Calculations on Pt4AgCuIn2 [P4/mmm] (-4.5% uniaxial strain along [110], other dimensions held) with MACE-MPA-0 (machine-learned potential) yield an E$_{strain}$ of 30.77 meV/atom and a stress along the uniaxial loading direction (positive for tension) of -14.54 GPa. With revPBE+D3(BJ), we obtain for AlN (aluminium nitride) (under biaxial strain of -1.5% in the (0001) plane) an E$_{strain}$ of 7.014 meV/atom and an average of the two in-plane principal stresses (tension taken as positive) of -7.359 GPa. With PET-OMAD-S (machine-learned potential), we obtain for PbCdSSe [R3m, #160] (under biaxial strain of +0.5% in the (11-20) plane) an E$_{strain}$ of 0.342 meV/atom and an average of the two in-plane principal stresses (tension taken as positive) of 0.444 GPa. Calculations on AlTlNi$_6$N$_2$ [P4/mmm, #123] (ε$_{biax}$ = +2.25% in the (001) plane, all other strains zero) with MACE-MPA-0 (machine-learned potential) yield an E$_{strain}$ of 12.56 meV/atom and an average of the two in-plane principal stresses (tension taken as positive) of 7.354 GPa. With PET-OMAD-S+D3(BJ) (machine-learned potential), we obtain for B2 caesium chloride (under biaxial strain of +0.75% in the (110) plane) an E$_{strain}$ of 0.476 meV/atom and an average of the two in-plane principal stresses (tension taken as positive) of 0.313 GPa. Calculations on TiAg$_2$BaSe$_4$ [I222, #23] (under biaxial strain of -1% in the (001) plane) with PBEsol yield an E$_{strain}$ of 1.137 meV/atom and an average of the two in-plane principal stresses (tension taken as positive) of -0.650 GPa. With rigid-ion Morse (force field), we obtain for TiSi$_2$O$_6$ [C222, #21] (under uniaxial strain of +2% in the [100] direction, other dimensions fixed) an E$_{strain}$ of 3.352 meV/atom and a stress along the uniaxial loading direction (positive for tension) of 3.428 GPa. Calculations on β-quartz silicon(IV) oxide (ε$_{biax}$ = +1.5% in the (10-10) plane, all other strains zero) with MACE-MPA-0 (machine-learned potential) yield an E$_{strain}$ of 6.186 meV/atom and an average of the two in-plane principal stresses (tension taken as positive) of 4.608 GPa. With PBE, we obtain for GaIn$_3$P$_4$ [R3m, #160] (under uniaxial strain of +1% in the [0001] direction) an E$_{strain}$ of 0.785 meV/atom and a stress along the uniaxial loading direction (positive for tension) of 1.070 GPa. With LDA, we obtain for InAlMgO4 [R3m] (+4.5% shear strain between [11-20] and [0001]) an E$_{strain}$ of 4.790 meV/atom and a shear stress σ$_s$ of 3.096 GPa. Calculations on cubic barium metatitanate (under biaxial strain of -1.6% in the (001) plane) with PET-OMat-S (machine-learned potential) yield an E$_{strain}$ of 6.696 meV/atom and an average of the two in-plane principal stresses (tension taken as positive) of -5.278 GPa. With rigid-ion Morse (force field), we obtain for GeSi3O8 [Immm] (+0.75% biaxial strain in the (001) plane) an E$_{strain}$ of 1.993 meV/atom and an average of the two in-plane principal stresses (tension taken as positive) of 4.876 GPa. Calculations on Sc$_2$GeSiO$_7$ [Cm, #8] (under biaxial strain of -0.8% in the (001) plane) with PET-OMat-S (machine-learned potential) yield an E$_{strain}$ of 0.922 meV/atom and an average of the two in-plane principal stresses (tension taken as positive) of -1.471 GPa. Calculations on Zn3SSeTe [P3m1] (-1.5% biaxial strain in the (0001) plane) with MACE-MPA-0 (machine-learned potential) yield an E$_{strain}$ of 3.600 meV/atom and an average of the two in-plane principal stresses (tension taken as positive) of -1.602 GPa. Calculations on δ′-dititanium nitride (under biaxial strain of -0.5% in the (100) plane) with GFN1-xTB (tight binding) yield an E$_{strain}$ of 0.144 meV/atom and an average of the two in-plane principal stresses (tension taken as positive) of -0.864 GPa. With LDA, we obtain for alpha-GeSe [Pnma] (-1.6% biaxial strain in the (100) plane) an E$_{strain}$ of 4.486 meV/atom and an average of the two in-plane principal stresses (tension taken as positive) of -1.884 GPa. Calculations on Na$_6$SiWO$_8$ [P2, #3] (ε$_{biax}$ = +1% in the (100) plane, all other strains zero) with PET-OMAD-S (machine-learned potential) yield an E$_{strain}$ of 1.066 meV/atom and an average of the two in-plane principal stresses (tension taken as positive) of 1.407 GPa. Calculations on cristobalite-type BAsO4 [I-4] (+0.75% biaxial strain in the (110) plane) with PBEsol yield an E$_{strain}$ of 0.338 meV/atom and an average of the two in-plane principal stresses (tension taken as positive) of 0.933 GPa. With LDA, we obtain for a sheet of GeSc2S2Te2 (+1% biaxial strain in its plane) an E$_{strain}$ of 1.482 meV/atom and an average in-plane stress σ$_{2D}$ (+ tensile, − compressive) of 1.667 N/m. With PBE, we obtain for marcasite ferrous disulfide (under uniaxial strain of +0.8% in the [001] direction) an E$_{strain}$ of 0.646 meV/atom and a stress along the uniaxial loading direction (positive for tension) of 2.055 GPa. Calculations on Al3InAs4 [P-43m] (+1% uniaxial strain along [110], other dimensions held) with GFN1-xTB (tight binding) yield an E$_{strain}$ of 0.631 meV/atom and a stress along the uniaxial loading direction (positive for tension) of 0.887 GPa. Calculations on ZnMg$_3$O$_4$ [P4/mmm, #123] (under uniaxial strain of -1.5% in the [001] direction) with PBEsol yield an E$_{strain}$ of 1.692 meV/atom and a stress along the uniaxial loading direction (positive for tension) of -3.768 GPa. With PBE+D4, we obtain for MgH$_4$ZnO$_4$ [P2/m, #10] (under biaxial strain of +1.2% in the (100) plane) an E$_{strain}$ of 1.418 meV/atom and an average of the two in-plane principal stresses (tension taken as positive) of 2.255 GPa. Calculations on CrRe$_2$ [P-3m1, #164] (ε$_{biax}$ = +2.4% in the (10-10) plane, all other strains zero) with PET-MAD-S 1.6 (machine-learned potential) yield an E$_{strain}$ of 32.15 meV/atom and an average of the two in-plane principal stresses (tension taken as positive) of 14.84 GPa. With MACE-MPA-0+D3(BJ) (machine-learned potential), we obtain for 2H-carborundum (under uniaxial strain of +1% in the [0001] direction, other dimensions fixed) an E$_{strain}$ of 1.923 meV/atom and a stress along the uniaxial loading direction (positive for tension) of 5.800 GPa. With PBE, we obtain for Ba1 Ca1 O6 Ti2 [P4mm] ((001) biaxial strain, ε = -1.5%) an E$_{strain}$ of 1.839 meV/atom and an average of the two in-plane principal stresses (tension taken as positive) of -1.639 GPa. With PBEsol, we obtain for Pb$_7$S$_4$Se$_3$ [R-3m, #166] (under uniaxial strain of -2% in the [11-20] direction) an E$_{strain}$ of 2.080 meV/atom and a stress along the uniaxial loading direction (positive for tension) of -1.224 GPa. With PBE, we obtain for La2NP [R-3m] (+1% biaxial strain in the (0001) plane) an E$_{strain}$ of 2.222 meV/atom and an average of the two in-plane principal stresses (tension taken as positive) of 1.582 GPa. Calculations on Ti$_3$Sr$_2$BaO$_9$ [P-3m1, #164] (ε$_{biax}$ = +2% in the (11-20) plane, all other strains zero) with SevenNet-0 (machine-learned potential) yield an E$_{strain}$ of 11.74 meV/atom and an average of the two in-plane principal stresses (tension taken as positive) of 7.197 GPa. With PBE+D3(BJ), we obtain for S1 Se1 Te2 Zr2 [P3m1] (uniaxial strain ε = +1% along [1-100]) an E$_{strain}$ of 0.622 meV/atom and a stress along the uniaxial loading direction (positive for tension) of 0.777 GPa. With PBE, we obtain for GeSi$_2$O$_6$ [C222, #21] (under uniaxial strain of +1% in the [001] direction) an E$_{strain}$ of 0.353 meV/atom and a stress along the uniaxial loading direction (positive for tension) of 0.790 GPa. With PBE, we obtain for AlInAsSb [R3m, #160] (ε$_{biax}$ = -3.6% in the (0001) plane, all other strains zero) an E$_{strain}$ of 31.05 meV/atom and an average of the two in-plane principal stresses (tension taken as positive) of -5.064 GPa.